{"formula": "AsLaNNi2", "sg": "Cmcm, No. 63", "xc": "r²SCAN", "equilibrium crystal shape (ECS) elongation": 1.1, "Wulff shape flatness": 1.028, "area fraction of the dominant facet family in the Wulff shape [%]": 67, "area-weighted mean surface energy from the Wulff construction [J/m²]": 1.00, "formation energy of a 5 nm nanoparticle [eV atom⁻¹]": -0.712, "Wulff shape sphericity Ψ": 0.90}
{"formula": "NaSnP (sodium tin phosphide)", "sg": "P6_3mc, No. 186", "xc": "HSE06+D3", "V/N [Å³ per atom]": 23.8}
{"formula": "NiSi16N31", "sg": "R3", "xc": "PBE0", "calculated density [g/cc]": 4.40, "signed distance to the hull of all other phases (positive above) [meV/atom]": 504}
{"formula": "intermetallic TiMnFe4", "sg": "P-3m1, No. 164", "case": "neutral vacancy on the Mn sublattice, Mn-rich", "xc": "r²SCAN", "formation enthalpy [eV]": 1.41}
{"formula": "Cl48CrK7Rb16Rh8", "sg": "P1, No. 1", "xc": "r²SCAN", "calculated density [g/cc]": 2.73, "signed distance to the hull of all other phases (positive above) [meV/atom]": 39, "atomization energy per atom [eV atom⁻¹]": 3.28}
{"formula": "Sc5Si6 (scandium silicide)", "sg": "Cmmm, No. 65", "xc": "r²SCAN", "E_f [eV atom⁻¹]": -0.76}
{"formula": "intermetallic Sc2RuAg", "sg": "Fm-3m, No. 225", "xc": "r2SCAN+rVV10", "net spin moment [μ_B/atom]": 0.00}
{"formula": "MgBr2", "sg": "P-3m1", "xc": "the RPA on parting layers (on PBEsol's orbitals, with r2SCAN+rVV10's spacing and relaxation)", "exfoliation energy in the random phase approximation [meV Å⁻²]": 8.7}
{"formula": "BaBiSb", "sg": "P21/m", "xc": "r2SCAN+rVV10", "V/N [Å³ per atom]": 36.3}
{"formula": "monoclinic Br6K2Sn", "xc": "r2SCAN+rVV10", "bulk modulus [GPa]": 16, "experiment": "Br6K2Sn (phase not stated): bulk modulus = 12.5 GPa"}
{"formula": "intermetallic Cu2Au5Al", "sg": "Pbam, No. 55", "xc": "r²SCAN", "E_f [eV atom⁻¹]": -0.15}
{"formula": "MgO8Si2Sr3", "sg": "C2/c, No. 15", "case": "neutral vacancy on the Si sublattice, Si-rich", "xc": "r²SCAN", "formation enthalpy [eV]": 13.05}
{"formula": "layered alpha-AlLiO2", "xc": "r²SCAN", "Eb (hydrogenic donor) [meV]": 91.4, "donor Bohr radius [Å]": 7.2, "static relative permittivity εr screening a point charge": 10.9}
{"formula": "Tl2HfO3 (thallium hafnium oxide)", "sg": "P2_1/m, No. 11", "xc": "r²SCAN", "V/N [Å³ per atom]": 19.7}
{"formula": "Rb2Ga2B2P4O16(OH)2", "sg": "P-1", "xc": "r²SCAN", "depth of the in-gap state of the self-trapped hole [eV]": 3.00, "EST(h⁺) [eV]": 1.20}
{"formula": "Lu2Se2S", "sg": "Immm", "xc": "rev-vdW-DF2", "calculated density [g/cc]": 7.03, "signed distance to the hull of all other phases (positive above) [meV/atom]": 29}